DFT results

SrGaTlS4 in P4/nbm was studied in HSE06, where its formation energy equals -0.97 eV per atom.